Within r²SCAN, TlCr(SeO4)2 (P-3) is found to have a number of electrons in occupied 6s states per Tl atom of 2.0, a mean energy of the filled thallium 6s states measured from the valence band edge of -2.71 eV, a number of electrons in occupied 6p states per Tl atom of 0.4, a mean energy of the filled thallium 6p states measured from the valence band edge of -3.26 eV, a number of electrons in occupied 3d states per Cr atom of 4.0 and a mean energy of the filled chromium 3d states measured from the valence band edge of -1.99 eV.

C4H7N7O4 (P-1) was studied in r2SCAN+rVV10, where its hole eff. mass (15° from a) equals 4.3 m₀, its hole effective mass at 23° from [1−10] equals 11 m₀ and its mh at 4° to the (001) plane normal equals 31 m₀.

Within HSE06, BiGa2O2(AsO4) (C2/c) is found to have a calculated band-gap energy of 3.4 eV.

Within r²SCAN, RbCeF5 (C2/c) is found to have an electron effective mass at 4° from the c axis of 19 m₀.

Within r2SCAN+U, Zn2FeV3O11 (P-1) is found to have a second-order elastic constant C24 of -1.9 GPa, a second-order elastic constant C25 of -6.4 GPa, a second-order elastic constant C26 of -5.1 GPa, a second-order elastic constant C34 of -8.2 GPa, a second-order elastic constant C35 of 4.5 GPa and a second-order elastic constant C36 of 3.3 GPa.

Ni2HfGa (P63/mmc) was studied in r²SCAN, where its average interband ε₂ between 800 and 2500 nm equals 23.

Within r²SCAN, TiAl3 (P63/mmc) is found to have a CIELAB lightness L* of 77, a CIELAB a* (+ red, − green) of 2, a colour coordinate b* of -2 and a colour coordinate C* (CIELAB) of 2.

Th2OsInPb (P21/m) was studied in r²SCAN, where its density of states at the Fermi level with spin-orbit coupling equals 0.58 per eV per atom.